RhBiS (space group P2$_{1}$3)
functional: r²SCAN
cell volume per atom: 20 Å3/atom

ordered Ga$_{0.5}$Al$_{0.5}$Se$_{0.5}$S$_{0.5}$, 2D form
functional: PBEsol+D3(BJ)
remark: doubtful
VBM depth below vacuum: 5.4 eV